Calculated properties

We ran HSE06 on BaMgO2 (P4/nmm) (at 16 GPa) and found that its theoretical Eg is 4.28 eV.